Computed values

Task: estimate the rigid-ion Morse (force field) result for ZnGeO3 ilmenite (under 4.5 GPa pressure).
Answer: volume 9.5 Å³/atom

Q: What does r2SCAN meta-GGA give for Sr2HfTiO6 (space group P4/mmm, #123)?
A: The volume is 12.9 Å³/atom.